First-principles data

We ran rev-vdW-DF2 on 1T-TiTe2 (space group P-3m1) (-1.6% biaxial strain in the (0001) plane) (remark: without LO-TO splitting) and found that its top zone-centre optical mode is 275 cm^-1.
We ran PBE+D3(BJ) on InGaS2 (space group P-6m2) (-3.6% uniaxial strain along [0001]) and found that its a is 3.747 Å, its unit cell dimension c is 15.15 Å, its mass density is 4.483 g/cm3, its avg. NN distance r_NN is 2.440 Å, its shortest Ga–X distance (X in the first shell) is 2.382 Å and its distance from Ga to its farthest first-shell neighbor is 2.435 Å.
We ran LDA (VWN) on the silver chromium telluride AgCrTe2 (space group R3m) ((0001) in-plane biaxial strain of +1%) and found that its largest single-site spin moment (m_max) is 3.091 μ_B.
We ran PET-OMat-S+D3(BJ) (machine-learned potential) on Ga2TeSe (space group P-6m2) and found that its isotropic shear modulus μ (Hill approximation) is 17.10 GPa, its isotropic Young's modulus in the Voigt–Reuss–Hill (VRH) scheme is 43.13 GPa, its C11 is 78.59 GPa, its C12 is 22.14 GPa, its C13 is 11.48 GPa and its C33 is 40.80 GPa.